First-principles data

DFT-r2SCAN gives antiperovskite Ni₃ZnN(100) surface (spin-paired calculation) a surface energy per unit area of 1.62 J m⁻².

DFT-r2SCAN predicts that ZrNb₂Fe₉(011̄2) surface (space group R3̄m, No. 166) has a surface energy per unit area of 2.57 J m⁻².

r2SCAN+rVV10 predicts that Hg₂In₂S(0001) surface (space group R3̄m, No. 166) has a surface energy per unit area of 0.63 J m⁻².

DFT-r2SCAN gives Zr₆Ni₂N(203) surface (space group C2/m, No. 12) (spin-paired calculation) a surface energy per unit area of 1.89 J m⁻².